Simulation summary

r2SCAN+D3(BJ) gives ScZnGaO₄ in Imma a volume of 11 Å³ per atom.

hybrid DFT (HSE06) predicts that LaAuSb₂ in P4/nmm (remark: without LO-TO splitting) has a highest zone-center phonon of 156 cm⁻¹.

DFT-PBEsol gives ZrTi₃Zn₄ in P4mm a formation energy of -0.2 eV per atom.

rVV10 predicts that InSiS₃ in C2/m has a hole mass (harmonic mean over directions) of 1.157 m_e, a shear modulus (Hill average) of 16.26 GPa, a Young's modulus (Hill average) of 41.22 GPa, a highest zone-centre vibration of the computed cell of 575.4 cm⁻¹ and a Poisson's ratio (Hill average) of 0.268.